Simulation summary

formula, symmetry, theory, remark, ΔH_mix relative to CaO (Fm-3m) and MgO (Fm-3m) [meV per atom]
cubic CaMg3O4, No. 221, r²SCAN, -, 166.2
tetragonal CaMgO2 (calcium magnesium oxide), No. 123, DFT-LDA, doubtful: it includes the strain energy of another functional's geometry, 156.5